DFT results

m-HfO2, O vacancy (V_O), on the O site with 4 Hf neighbours at a mean 2.20 Å, net spin 1 μB at charge +1 and 0 μB at charge 0, in a metastable form at charge +1 by HSE06 (remark: such energies were too low in their lab check) -> classical (Franck-Condon) emission energy for radiative electron capture at charge +1 1.04 eV, vertical optical ionization energy, electron to the conduction band, initial charge state 0 3.05 eV